Simulation summary

Formula & System & Method & Remark & Area-normalized excess energy ΔE/2A (average of both faces, relative to the crystal and free HF and H2O at 0 K) [J m-2] & Total energy referenced to the monoclinic (P21/c) bulk crystal and isolated HF and H2O at T = 0 K [meV per cation] & Energy of the exchange reaction between the bare film and HF, evolving H2O, per O replaced by 2 F (negative if exothermic) [eV] \\
\hline
a free-standing (111) film of 2 cation layers cut from polar orthorhombic (Pca21) HfO2 & polar axis c, with 4 × (O replaced by 2 F) on each face per 45 Å² cell & LDA on r2SCAN+rVV10 geometries & not checked against measurements; includes the effect of the field from its faces' net charge; it may have no barrier to the lower form; only metastable & -0.847 & -545.1 & -1.663 \\